First-principles data

Zr3Ti2N5 (I4/mmm), (110) surface, 8.9 Å film by HSE03 -> calculated band gap 0.00 eV
CoCr2 (I4/mmm, No. 139) by LDA -> calculated band gap 0.00 eV